First-principles data

Pb2HfZrO6 (space group P4/mmm) (on the lattice of Pb2HfTiO6) was studied in DFT (PBE), where its conduction-band effective mass equals 0.26 m_0.
Within DFT (r2SCAN), Y3Al4N7 (space group C2/m) is found to have a conduction-band effective mass of 0.39 m_0.